Calculated properties

| formula | symmetry | system | theory | calculated smallest valence-to-conduction band gap at the same k-point [eV] |
|---|---|---|---|---|
| monoclinic SnSSe | Cc | +0.8% [010] uniaxial strain | PBE | 1.662 |